Computed values

DFT-r2SCAN gives the (130) surface of high-pressure clinoenstatite (MgSiO3) (C2/c) a surface energy per unit area of 1.22 J/m^2.
DFT-r2SCAN predicts that the (001) surface of Rb6Cu3Mn2TaSe4S8 (Fddd) has a surface energy per unit area of 0.13 J/m^2.
DFT-r2SCAN gives the (1-11) face of Cu$_{16}$Sb$_2$Si$_7$Se$_{23}$ (P1) (remark: may be polar) a surface energy per unit area of 0.34 J/m^2.
DFT-r2SCAN gives the (20-1) face of FePd$_{13}$ (C2/m) a surface energy per unit area of 1.63 J/m^2.
DFT-r2SCAN gives the (110) face of Ba$_3$SrZr$_4$O$_{11}$Te (P4/nmm) (remark: may be polar) a surface energy per unit area of 1.04 J/m^2.
DFT-r2SCAN predicts that the (001) face of Nb$_2$N$_3$ (P4$_2$/nmc) has a surface energy per unit area of 1.46 J/m^2.
DFT-r2SCAN gives the (100) face of Mo$_4$Si$_7$ (P-4c2) a surface energy per unit area of 1.97 J/m^2.
DFT-r2SCAN gives the (20-1) surface of TlIn18Sb5S36 (Pm) (remark: may be polar) a surface energy per unit area of 0.24 J/m^2.
r2SCAN+rVV10 predicts that the (010) face of SiTeS (Cc) has a surface energy per unit area of 0.58 J/m^2.
DFT-r2SCAN gives the (332) surface of TiFe4Co4 (I4/mmm) a surface energy per unit area of 2.71 J/m^2.
r2SCAN+rVV10 gives the (011) surface of NbTe2Se2 (C2/c) a surface energy per unit area of 0.19 J/m^2.
DFT-r2SCAN predicts that the (010) face of Co$_2$NiPt$_3$ (P2$_1$/m) has a surface energy per unit area of 2.16 J/m^2.
DFT (LDA) gives the (100) face of Mg$_3$Cu$_2$ (P4$_1$32) a surface energy per unit area of 1.16 J/m^2.
DFT-r2SCAN gives the (11-22) surface of NbAs (P-6m2) a surface energy per unit area of 2.04 J/m^2.
r2SCAN+U predicts that the (001) face of BaSr$_5$Fe$_2$Ga$_2$O$_{12}$ (Amm2) has a surface energy per unit area of 0.75 J/m^2.
DFT-r2SCAN predicts that the (201) face of Ba$_{16}$GdSc$_{15}$O$_{40}$ (Pm) has a surface energy per unit area of 0.82 J/m^2.